DFT results

Calculations on IrRh2 in #71 with DFT (PBEsol) yield a density of states N(E) averaged over approximately E_F ± 0.2 eV of 1.094 states/eV per atom, a mean carrier speed at the Fermi energy of 5.030 10⁵ m/s, a direction-averaged Drude plasma frequency of 8.463 eV and a product of resistivity and electron mean free path, averaged over directions of 4.337 10⁻¹⁶ Ω m².